Calculated properties

When an isolated slab with 6 metal-atom layers built from bulk P42/nmc Hf0.5Zr0.5O2 in the (001) orientation (indexed on a 3.6 × 3.6 × 5.2 Å cell, Hf and Zr in alternate planes, in-plane lattice relaxed, with areas as cut, bare) is calculated with LDA on r2SCAN+rVV10 geometries (remark: not checked against measurements; the film left that phase as it relaxed, and what it became depends on the search), the surface excess energy per unit area relative to the parent crystal, averaged over both sides is 1.190 J/m², the energy above the bulk monoclinic (P21/c) polymorph is 402.0 meV per cation and the absolute difference in E_vac between the top and bottom surfaces is 0.00 eV.

When the Sn_Si defect 3.1 Å beneath the Ni-terminated (100) surface of δ-Ni2Si (axes b < a < c) is calculated with r2SCAN+rVV10 on rescaled rev-vdW-DF2 geometries (remark: the same calculation in rev-vdW-DF2 missed its lab check on pure metals), the E_seg (vs. equivalent site 3.5 Å deep, negative when this site is preferred) is 0.04 eV.